First-principles data

We ran PBE0-D3(BJ) on the gas-phase reaction Ca(MeCp)2 → Ca(MeCp) + MeCp and found that its shortest Ca-C separation between the reactant's central atom and its leaving ligand is 2.604 Å, its maximum Ca–C bond distance to the dissociating ligand in the undissociated reactant is 2.622 Å, its total Wiberg-Mayer bond index to the leaving ligand is 0.37, its Bader charge of the leaving ligand in the reactant is -0.75 e and its non-ZPE-corrected dissociation energy to fragments in their unrelaxed geometries is 396 kJ/mol.